With optB88-vdW//rev-vdW-DF2, we obtain for CH3CH(CH3)NH2* → CH3CH(CH3)NH* + H* on η2-CuAl(001) (Al/Cu-terminated, axis convention b < c < a) (remark: not checked against measurements) a reaction energy for separately adsorbed reactants and products of -0.38 eV.
Calculations on the reaction GeH3(g) + H* → GeH4(g) (abstraction by a radical) at a surface Ge atom next to Ge on H-passivated Si(001)-2×1 (computational cell spanning 2.36 nm^2) with HSE06-D3(BJ)//r²SCAN+rVV10 with a ωB97M-V cluster correction (remark: not checked against measurements) yield a final-state energy with the by-product desorbed, referenced to the isolated reactants of -0.54 eV, a relative energy of the adsorbed product state before desorption (separated reactants = 0) of -0.82 eV and a desorption energy of the gaseous byproduct of 0.28 eV.